Computed values

## Au4Ca2GaGe3 (P-4m2, tetragonal)
DFT-LDA results
density of states within about 0.2 eV of the Fermi level: 0.417 states/eV per atom